Calculated properties

DFT-r2SCAN gives AgGe2As3 (space group Cc) (at 600 K) a frequency at which the normalised accumulated lattice thermal conductivity for 100 nm crystallites reaches 50% of 40 cm⁻¹ and a frequency at which the normalised accumulated lattice thermal conductivity for 100 nm crystallites reaches 90% of 111 cm⁻¹.

r2SCAN+U gives MgNi2F6 (space group P-31m, No. 162) (T = 300 K) a frequency at which the normalised accumulated lattice thermal conductivity for 100 nm crystallites reaches 50% of 120 cm⁻¹ and a frequency at which the normalised accumulated lattice thermal conductivity for 100 nm crystallites reaches 90% of 296 cm⁻¹.

r2SCAN+U predicts that FeB4O7 (space group P21/m) (at 600 K) has a frequency at which the normalised accumulated lattice thermal conductivity for 100 nm crystallites reaches 50% of 177 cm⁻¹ and a frequency at which the normalised accumulated lattice thermal conductivity for 100 nm crystallites reaches 90% of 780 cm⁻¹.

DFT-r2SCAN gives PdAlCr4S8 (space group I-4m2, No. 119) (T = 300 K) a frequency at which the normalised accumulated lattice thermal conductivity for 100 nm crystallites reaches 50% of 77 cm⁻¹ and a frequency at which the normalised accumulated lattice thermal conductivity for 100 nm crystallites reaches 90% of 206 cm⁻¹.

r2SCAN+rVV10 predicts that TiP2O6F2 (space group P-3, No. 147) (T = 300 K) has a frequency at which the normalised accumulated lattice thermal conductivity for 100 nm crystallites reaches 50% of 83 cm⁻¹ and a frequency at which the normalised accumulated lattice thermal conductivity for 100 nm crystallites reaches 90% of 389 cm⁻¹.

r2SCAN+U predicts that AlCrO3 (space group R-3, No. 148) (T = 300 K) has a frequency at which the normalised accumulated lattice thermal conductivity for 100 nm crystallites reaches 50% of 174 cm⁻¹ and a frequency at which the normalised accumulated lattice thermal conductivity for 100 nm crystallites reaches 90% of 373 cm⁻¹.

DFT-r2SCAN predicts that Ca2Ge7O16 (space group P-4b2, No. 117) (T = 600 K) has a frequency at which the normalised accumulated lattice thermal conductivity for 100 nm crystallites reaches 50% of 88 cm⁻¹ and a frequency at which the normalised accumulated lattice thermal conductivity for 100 nm crystallites reaches 90% of 332 cm⁻¹.

r2SCAN+rVV10 gives AgIn5Se8 (space group P-42m, No. 111) (T = 600 K) a frequency at which the normalised accumulated lattice thermal conductivity for 100 nm crystallites reaches 50% of 36 cm⁻¹ and a frequency at which the normalised accumulated lattice thermal conductivity for 100 nm crystallites reaches 90% of 69 cm⁻¹.

DFT-r2SCAN predicts that ZnIrTaO6 (space group P42nm, No. 102) (T = 600 K) has a frequency at which the normalised accumulated lattice thermal conductivity for 100 nm crystallites reaches 50% of 66 cm⁻¹ and a frequency at which the normalised accumulated lattice thermal conductivity for 100 nm crystallites reaches 90% of 230 cm⁻¹.

DFT-r2SCAN gives RbLa2NbO6 (space group C2/m, No. 12) (T = 600 K) a frequency at which the normalised accumulated lattice thermal conductivity for 100 nm crystallites reaches 50% of 55 cm⁻¹ and a frequency at which the normalised accumulated lattice thermal conductivity for 100 nm crystallites reaches 90% of 329 cm⁻¹.

DFT-r2SCAN gives YScW2N6 (space group C2/c) (at 300 K) a frequency at which the normalised accumulated lattice thermal conductivity for 100 nm crystallites reaches 50% of 71 cm⁻¹ and a frequency at which the normalised accumulated lattice thermal conductivity for 100 nm crystallites reaches 90% of 183 cm⁻¹.

DFT-r2SCAN predicts that Ca2MnGaS5 (space group Cmc21) (at 300 K) has a frequency at which the normalised accumulated lattice thermal conductivity for 100 nm crystallites reaches 50% of 77 cm⁻¹ and a frequency at which the normalised accumulated lattice thermal conductivity for 100 nm crystallites reaches 90% of 177 cm⁻¹.

r2SCAN+rVV10 gives Ba2ZnP2 (space group Ibam, No. 72) (T = 300 K) a frequency at which the normalised accumulated lattice thermal conductivity for 100 nm crystallites reaches 50% of 45 cm⁻¹ and a frequency at which the normalised accumulated lattice thermal conductivity for 100 nm crystallites reaches 90% of 131 cm⁻¹.

r2SCAN+U predicts that Ni3Cr2O8 (space group C2221, No. 20) (T = 600 K) has a frequency at which the normalised accumulated lattice thermal conductivity for 100 nm crystallites reaches 50% of 82 cm⁻¹ and a frequency at which the normalised accumulated lattice thermal conductivity for 100 nm crystallites reaches 90% of 162 cm⁻¹.

r2SCAN+U gives MgCrBO4 (space group Pnma) (at 600 K) a frequency at which the normalised accumulated lattice thermal conductivity for 100 nm crystallites reaches 50% of 146 cm⁻¹ and a frequency at which the normalised accumulated lattice thermal conductivity for 100 nm crystallites reaches 90% of 308 cm⁻¹.

r2SCAN+rVV10 gives Mg2GeSe4 (space group I-42m) (at 600 K) a frequency at which the normalised accumulated lattice thermal conductivity for 100 nm crystallites reaches 50% of 43 cm⁻¹ and a frequency at which the normalised accumulated lattice thermal conductivity for 100 nm crystallites reaches 90% of 130 cm⁻¹.

r2SCAN+rVV10 gives CdAlSbS (space group R3m, No. 160) (T = 600 K) a frequency at which the normalised accumulated lattice thermal conductivity for 100 nm crystallites reaches 50% of 51 cm⁻¹ and a frequency at which the normalised accumulated lattice thermal conductivity for 100 nm crystallites reaches 90% of 97 cm⁻¹.

r2SCAN+U gives pseudobrookite ferric titanate (T = 300 K) a frequency at which the normalised accumulated lattice thermal conductivity for 100 nm crystallites reaches 50% of 100 cm⁻¹ and a frequency at which the normalised accumulated lattice thermal conductivity for 100 nm crystallites reaches 90% of 292 cm⁻¹.

r2SCAN+rVV10 gives SbS2 (space group C2/m, No. 12) (T = 300 K) a frequency at which the normalised accumulated lattice thermal conductivity for 100 nm crystallites reaches 50% of 49 cm⁻¹ and a frequency at which the normalised accumulated lattice thermal conductivity for 100 nm crystallites reaches 90% of 126 cm⁻¹.

DFT-r2SCAN gives TbInO3 (space group P63cm) (at 600 K) a frequency at which the normalised accumulated lattice thermal conductivity for 100 nm crystallites reaches 50% of 69 cm⁻¹ and a frequency at which the normalised accumulated lattice thermal conductivity for 100 nm crystallites reaches 90% of 144 cm⁻¹.

r2SCAN+U predicts that FeGaF6 (space group R-3, No. 148) (T = 300 K) has a frequency at which the normalised accumulated lattice thermal conductivity for 100 nm crystallites reaches 50% of 91 cm⁻¹ and a frequency at which the normalised accumulated lattice thermal conductivity for 100 nm crystallites reaches 90% of 280 cm⁻¹.

r2SCAN+rVV10 gives thorium oxytelluride (ThOTe) (space group P4/nmm, No. 129) (T = 600 K) a frequency at which the normalised accumulated lattice thermal conductivity for 100 nm crystallites reaches 50% of 78 cm⁻¹ and a frequency at which the normalised accumulated lattice thermal conductivity for 100 nm crystallites reaches 90% of 300 cm⁻¹.

DFT-r2SCAN gives Ir4Si5 (space group P21/m) (at 600 K) a frequency at which the normalised accumulated lattice thermal conductivity for 100 nm crystallites reaches 50% of 71 cm⁻¹ and a frequency at which the normalised accumulated lattice thermal conductivity for 100 nm crystallites reaches 90% of 146 cm⁻¹.

DFT-r2SCAN gives CuMnAsS4 (space group Imma) (at 300 K) a frequency at which the normalised accumulated lattice thermal conductivity for 100 nm crystallites reaches 50% of 59 cm⁻¹ and a frequency at which the normalised accumulated lattice thermal conductivity for 100 nm crystallites reaches 90% of 172 cm⁻¹.